First-principles data

compound & symmetry & functional & incompressibility [GPa] \\
\hline
Sc6SeS5 & C2/m & SevenNet-l3i5 (machine-learned potential) & 92 \\